Computed values

r2SCAN + SOC predicts that p-type carriers in Ca4AsPO (I4mm, no. 107) has a maximum S²σ/τ at 300 K for abs(S) ≥ 100 μV/K of 6.8 ×10¹⁰ W/(m K² s).